DFT results

Calculations on a free-standing (110) slab of tetragonal (P42/nmc) HfO₂ with 6 cation layers (indexed on a 3.6 × 3.6 × 5.2 Å cell, with 2 H2O taken up on each face per 26 Å² cell) with HSE06 on r2SCAN+rVV10 geometries (remark: this method missed its lab check; it may have no barrier to the lower form; sensitive to the arrangement of H; only metastable; the k-mesh can miss a band edge) yield an ionization energy from the bulk VBM averaged over both surfaces of 6.65 eV.

With HSE06 on r2SCAN+rVV10 geometries, we obtain for an unsupported (100) nanosheet comprising 5 cationic layers of antipolar Pbca-Hf₀.₅Zr₀.₅O₂ (indexed on a 10.0 × 5.2 × 5.1 Å cell, Hf and Zr in alternate planes, bare) (remark: this method missed its lab check; the k-mesh can miss a band edge) an ionisation energy I from bulk Ev at the face with higher E_vac of 8.87 eV and an ionisation energy from the bulk band edge (face with the lower vacuum level) of 8.58 eV.

With r2SCAN+rVV10, we obtain for a free-standing wurtzite (P6_3mc) ZnO(101̄0) slab with 6 cation layers (2×1 cell, with 2 H2O taken up on each face per 34 Å² cell) (remark: the same calculation in HSE06 missed its lab check; sensitive to the arrangement of H; the k-mesh can miss a band edge) an ionization energy from the bulk VBM averaged over both surfaces of 5.77 eV.

With r2SCAN+rVV10, we obtain for a free-standing (001) slab of tetragonal (P42/nmc) ZrO₂ with 6 cation layers (indexed on a 3.6 × 3.6 × 5.2 Å cell, with 2 NH3 taken up on each face per 26 Å² cell) (remark: not checked against measurements; it may have no barrier to the lower form; sensitive to the arrangement of H; only metastable; the k-mesh can miss a band edge) a VBM depth below the mean vacuum level of the two faces of 4.46 eV.

With one-shot HSE06 on r2SCAN+rVV10 orbitals and geometries, we obtain for a free-standing brookite TiO₂(100) slab with 6 cation layers (indexed on a 9.2 × 5.4 × 5.1 Å cell, with 1 × (O added as a peroxide) on each face per 28 Å² cell) (remark: not checked against measurements; the k-mesh can miss a band edge) a VBM depth below the mean vacuum level of the two faces of 8.88 eV.

Calculations on a freestanding (110)-oriented film of GeO₂ in the α-PbO₂ structure (Pbcn, 4 cation layers thick) (indexed on a 4.3 × 5.3 × 4.8 Å cell, bare) with r2SCAN+rVV10 (remark: not checked against measurements; the k-mesh can miss a band edge) yield a VBM depth below the mean vacuum level of the two faces of 7.96 eV, an electron affinity averaged over both surfaces of 5.55 eV and a calculated bandgap (counting any surface states) of 2.4 eV.

With r2SCAN+rVV10, we obtain for a freestanding 8-cation-layer (2̄01) slab cleaved from bulk C2/m β-Ga₂O₃ (indexed on a 12.2 × 3.0 × 5.8 Å cell, bare) (remark: not checked against measurements; the k-mesh can miss a band edge) a VBM depth below the mean vacuum level of the two faces of 8.02 eV, an electron affinity averaged over both surfaces of 5.20 eV and a calculated bandgap (counting any surface states) of 2.8 eV.

With one-shot HSE06 on r2SCAN+rVV10 orbitals and geometries, we obtain for a free-standing wurtzite (P6_3mc) AlN(0001) slab with 10 cation layers (2×2 cell, with 3 × (F⁻ added on the positive face and H⁺ added on the negative face) per 33 Å² cell) (remark: not checked against measurements; sensitive to the arrangement of H; the k-mesh can miss a band edge) a surface ionization energy at the positive end of the polarization of 9.92 eV, an ionisation energy at the polarisation's negative face of 3.41 eV, an E_vac − E_CBM at the positive polar face of 7.33 eV, an electron affinity of the negative polar surface of 0.81 eV and a calculated bandgap (counting any surface states) of 2.6 eV.